DFT results

Formula & Case & Theory & Remark & Activation barrier (from the adsorbed state) [eV] & Transition-state energy (relative to the separated reactants) [eV] & Reverse barrier [eV] & Overall barrier (largest rise from any state to a later one) [eV] \\
\hline
Si$_{0.5}$Ge$_{0.5}$(100)-(2×1):H (one H per dimer atom) & etch step H2O2(g) → H2O (near the surface, with no covalent bond to it) + O (on the site's neighbour Si and a further Ge), with the surface's Si-Ge parted (the first reaction of H2O2 near the Si-Si back bond of (*Ge)(*GeH)(*Si)SiH), near the site: one Si that starts bonded to Si at 2.36, Si at 2.36, Si at 2.39 and Ge at 2.41 Å, 1.22 nm² cell & HSE06-D3(BJ)//r2SCAN+rVV10 with a ωB97M-V cluster correction & r2SCAN+rVV10 missed its lab check on barriers; another bond may react more easily; one random arrangement of the alloy & 1.33 & 1.05 & 5.31 & 1.33 \\
clean TiC(100) & etch step CCl4(g) → CCl3 (on 2 Ti) + Cl (on 1 Ti), where the CCl3 is held only through its Cl, with no bond from its C to the surface (CCl4 breaking its C-Cl bond), 1.21 nm² surface cell & RPBE//r2SCAN+rVV10 & not checked against measurements & 0.40 & 0.72 & 0.07 & 0.72 \\